Calculated properties

amorphous In-Ga-Zn oxide (In:Ga:Zn = 2:1:2), O atom (bonded to 2 In and 2 Zn at 1.95 to 2.26 Å), defect-free, quenched sample 1 by r2SCAN meta-GGA (remark: such values missed their lab check; a learned potential made the glass) -> ¹⁷O C_Q -1.60 MHz, electric field gradient asymmetry parameter 0.51
amorphous InGaZnO4 (cooled at 3 K/ps), O atom (bonded to 2 Ga and 1 Zn; 2.76 Å from the defect) at an O vacancy holding one H (charge +1; as H on metal; the missing O was bonded to 2 In and 1 Ga; nearest metals Ga at 1.8 Å, In at 2.0 Å, In at 2.4 Å, Zn at 3.2 Å and Zn at 3.3 Å) by HSE06 on r2SCAN geometries (remark: such values missed their lab check; a learned potential made the glass) -> ¹⁷O C_Q 5.33 MHz
amorphous indium zinc oxide with an atomic In:Zn ratio of 1:3, O atom (bonded to 1 In and 3 Zn; 3.39 Å from the defect) at an O vacancy holding two H (charge +2; as one H on metal and a hydroxyl; the missing O was bonded to 3 In and 1 Zn; nearest metals Zn at 2.1 Å, In at 2.1 Å, In at 2.2 Å, In at 2.7 Å and Zn at 2.8 Å) by r2SCAN meta-GGA (remark: such values missed their lab check; a learned potential made the glass) -> ¹⁷O C_Q 2.16 MHz, electric field gradient asymmetry parameter 0.83
amorphous indium zinc oxide with an atomic In:Zn ratio of 1:1, O atom (bonded to 4 In; 3.91 Å from the defect) at interstitial H (charge +1; as a hydroxyl; nearest metals Zn at 2.3 Å, Zn at 2.5 Å, In at 2.6 Å, Zn at 2.9 Å and In at 2.9 Å) by LAK on r2SCAN geometries (remark: such values missed their lab check; a learned potential made the glass) -> ¹⁷O C_Q -1.83 MHz
amorphous 1:1:2 indium-gallium-zinc oxide, O atom (bonded to 1 In and 3 Zn; 3.13 Å from the defect) at an O vacancy holding one H (charge +1; as H on metal; the missing O was bonded to 1 In, 1 Ga and 2 Zn; nearest metals Zn at 1.9 Å, Zn at 1.9 Å, In at 2.3 Å, Ga at 2.9 Å and Ga at 3.6 Å) by HSE06 on r2SCAN geometries (remark: such values missed their lab check; a learned potential made the glass) -> ¹⁷O C_Q 2.30 MHz
amorphous In-Ga-Zn oxide (In:Ga:Zn = 4:2:3), O atom (of a hydroxyl; neighbours In at 2.14 Å (which has 6 O), In at 2.20 Å (6 O); H at 0.983 Å; 0.98 Å from the defect) at interstitial H (charge -1; as a hydroxyl; nearest metals Zn at 2.5 Å, In at 2.5 Å, In at 2.5 Å, In at 2.7 Å and Zn at 2.9 Å) by HSE06 on r2SCAN geometries (remark: such values missed their lab check; a learned potential made the glass; it may ionize in a larger cell; metals trap two of the electrons, and in HSE06 such forms are almost never as stable as charge +1; the sign means little, as η is near 1) -> ¹⁷O C_Q 6.36 MHz, electric field gradient asymmetry parameter 0.72
amorphous In-Zn oxide (In:Zn = 1:5), O atom (bonded to 1 In and 3 Zn; 3.90 Å from the defect) at an O vacancy (charge +2; the missing O was bonded to 4 Zn; nearest metals Zn at 1.9 Å, Zn at 2.3 Å, Zn at 2.3 Å, Zn at 2.6 Å and Zn at 3.1 Å) by HSE06 on r2SCAN geometries (remark: such values missed their lab check; a learned potential made the glass; the sign means little, as η is near 1) -> ¹⁷O C_Q 2.04 MHz
amorphous 1:2:1 indium-gallium-zinc oxide, O atom (bonded to 1 In, 1 Ga and 1 Zn at 1.83 to 2.14 Å), defect-free, melt-quenched sample 3 by r2SCAN with semicore states (remark: such values missed their lab check; a learned potential made the glass) -> ¹⁷O C_Q 4.79 MHz
amorphous In-Ga-Zn oxide (In:Ga:Zn = 1:3:2), O atom (bonded to 1 In, 2 Ga and 1 Zn; 2.74 Å from the defect) at interstitial H (charge -1; as a hydroxyl; nearest metals Zn at 2.4 Å, Zn at 2.5 Å, Ga at 2.5 Å, Zn at 2.8 Å and In at 3.1 Å) by r2SCAN meta-GGA (remark: such values missed their lab check; a learned potential made the glass; metals trap two of the electrons, and in HSE06 such forms are almost never as stable as charge +1; includes a lasting rearrangement of the glass) -> ¹⁷O C_Q -2.85 MHz, electric field gradient asymmetry parameter 0.68
amorphous 1:3:6 indium-gallium-zinc oxide, O atom (neighbours Ga at 1.85 Å (which has 4 O), Ga at 1.85 Å (4 O), Zn at 2.02 Å (3 O); 3.46 Å from the defect) at an O vacancy (charge 0; the missing O was bonded to 1 Ga and 2 Zn; nearest metals Ga at 1.5 Å, Zn at 1.6 Å, Zn at 2.6 Å, Ga at 2.9 Å and Zn at 3.7 Å) by HSE06 on r2SCAN geometries (remark: such values missed their lab check; a learned potential made the glass; includes a lasting rearrangement of the glass) -> ¹⁷O C_Q 4.56 MHz, electric field gradient asymmetry parameter 0.74
amorphous 3:1:1 indium-gallium-zinc oxide, O atom (bonded to 2 In and 2 Zn; 3.27 Å from the defect) at interstitial H (charge +1; as a hydroxyl; nearest metals Ga at 2.4 Å, Zn at 2.7 Å, Zn at 2.8 Å, Zn at 2.9 Å and Ga at 3.0 Å) by r2SCAN meta-GGA (remark: such values missed their lab check; a learned potential made the glass) -> ¹⁷O C_Q -2.17 MHz, electric field gradient asymmetry parameter 0.79
amorphous 4:1:1 indium-gallium-zinc oxide, O atom (bonded to 1 In, 1 Ga and 1 Zn; 2.99 Å from the defect) at interstitial H (charge -1; as a hydroxyl; nearest metals In at 2.4 Å, Zn at 2.6 Å, In at 2.8 Å, In at 2.8 Å and In at 3.1 Å) by r2SCAN meta-GGA (remark: such values missed their lab check; a learned potential made the glass; metals trap two of the electrons, and in HSE06 such forms are almost never as stable as charge +1; includes a lasting rearrangement of the glass) -> ¹⁷O C_Q 4.13 MHz, electric field gradient asymmetry parameter 0.55
amorphous 2:3:1 indium-gallium-zinc oxide, O atom (bonded to 1 In and 2 Ga; 2.40 Å from the defect) at an O vacancy (charge 0; the missing O was bonded to 1 In and 2 Ga; nearest metals Ga at 1.5 Å, Ga at 1.5 Å, In at 2.3 Å, Ga at 2.7 Å and Ga at 3.5 Å) by HSE06 on r2SCAN geometries (remark: such values missed their lab check; a learned potential made the glass) -> ¹⁷O C_Q 5.93 MHz
amorphous Ga-Zn oxide (Ga:Zn = 1:1), O atom (bonded to 2 Ga and 1 Zn at 1.86 to 1.96 Å), defect-free, quenched sample 2 by r2SCAN with semicore states (remark: such values missed their lab check; a learned potential made the glass) -> ¹⁷O C_Q 4.89 MHz
amorphous indium gallium oxide with an atomic In:Ga ratio of 1:2, O atom (bonded to 1 In and 2 Ga at 1.87 to 2.10 Å), defect-free, melt-quenched sample 2 by r2SCAN meta-GGA (remark: such values missed their lab check; a learned potential made the glass) -> ¹⁷O C_Q 5.14 MHz, electric field gradient asymmetry parameter 0.44
amorphous gallium zinc oxide with an atomic Ga:Zn ratio of 2:1, O atom (bonded to 3 Ga; 2.68 Å from the defect) at an O vacancy holding one H (charge -1; as H on metal; the missing O was bonded to 3 Ga; nearest metals Ga at 1.4 Å, Ga at 1.6 Å, Ga at 2.2 Å, Ga at 3.4 Å and Zn at 3.4 Å) by LAK on r2SCAN geometries (remark: such values missed their lab check; a learned potential made the glass; metals trap two of the electrons, and in HSE06 such forms are almost never as stable as charge +1) -> ¹⁷O C_Q 5.50 MHz
amorphous indium gallium oxide with an atomic In:Ga ratio of 3:1, O atom (bonded to 4 In at 2.15 to 2.36 Å), defect-free, melt-quenched sample 3 by r2SCAN meta-GGA (remark: such values missed their lab check; a learned potential made the glass) -> ¹⁷O C_Q 2.96 MHz, electric field gradient asymmetry parameter 0.71
amorphous In-Ga-Zn oxide (In:Ga:Zn = 10:1:1), O atom (bonded to 3 In; 1.64 Å from the defect) at interstitial H (charge +1; as a hydroxyl; nearest metals In at 2.7 Å, In at 2.7 Å, In at 2.8 Å, In at 2.8 Å and In at 2.9 Å) by HSE06 on r2SCAN geometries (remark: such values missed their lab check; a learned potential made the glass) -> ¹⁷O C_Q 4.31 MHz